DFT results

Cr(H3SiO4)(OH)(H2O)4⁺ (aq) (octahedral, quartet, ligand bound by 1 O, protonated at O ×3; ligand, in any protonation state: silicate) was studied in ωB97M-V/SMD//B3LYP-D4 with no outer waters, where its Wiberg bond index between Cr and the ligand O atom equals 0.56, its WBI of the Cr–O(hydroxide) bond equals 0.61, its lowest Cr–O(H2O) WBI equals 0.25 and its highest Wiberg bond index (WBI) between Cr and a coordinated water molecule equals 0.33.